Task: estimate the r²SCAN+rVV10 result for the band of the Si-N stretch of N bonded to two C, Hf and Si (mixed with the skeletal bend at N bonded to two C, Hf and Si; one mode per cell) at the reacting site after the step Hf(NEtMe)4 → Hf(NEtMe)3* + NEtMe* on bare Si(100), with buckled dimers (p(2×2)) (1.2 nm² cell) (remark: the product may have lower forms).
Answer: harmonic vibrational frequency 624 1/cm and harmonic frequency of the deuterated isotopologue (D replacing H) 568 1/cm

Q: What does HSE06 at r²SCAN's lattice give for the Mg–B complex (Mg_Si–B_Si) in α-quartz SiO2 (space group P3221) (charge 0, C1 symmetry, local vibrational mode: the 3rd highest of 4, in a phonon gap) (remark: its lab check passed, but had no case like this; may lie within the host's longitudinal optical band)?
A: The harmonic frequency is 921 1/cm.

Q: What does r²SCAN+rVV10 give for a gain peak (mostly the antisymmetric N-H stretch of hydrogen-bonded NH2 bonded to Hf and Si) in the infrared difference spectrum (after less before, reacting groups only, field normal to the surface, 20 cm-1 line width) of the step N-H* + Hf(OMe)4 → N-Hf(OMe)3* + MeOH on β-Si3N4(0001) with 6.0 NH2 and 6.0 NH per nm² (1.5 nm² cell) (remark: such values missed their lab check in r2SCAN+rVV10; the product may have lower forms)?
A: The harmonic vibrational frequency is 3505 1/cm.

Q: What does RPBE at r²SCAN's lattice give for the H–Si complex (H_i–Si_Hf) in baddeleyite-type HfO2 (charge -1, C1 symmetry, local vibrational mode: the 2nd highest of 6, a bend or wag of H across its bond to Si)?
A: The harmonic frequency is 961 1/cm.